Formula; Space group; Functional; ΔE_f [eV/atom]
Rb4AlIn2GaAs4O2; P1; DFT (PBEsol); -0.9